GGA-PBEsol gives W₂MoO₉ [P3̄m1] (remark: doubtful: the cell and its end members may not have kept one structure) an enthalpy of mixing ΔH_mix from the Pm3̄m end members WO₃ and MoO₃ of 1.485 meV/atom.